DFT results

Q: What does PBEsol give for hexagonal diamond elemental silicon?
A: The shear modulus (VRH average) is 60.79 GPa, the VRH-averaged elastic modulus E is 149.9 GPa, the elastic stiffness c11 is 185.7 GPa, the elastic stiffness c12 is 53.62 GPa and the elastic stiffness c13 is 37.84 GPa.
Experiment gives Si (Fd-3m) a shear modulus of 68.9 GPa and a Young's modulus of 162 GPa.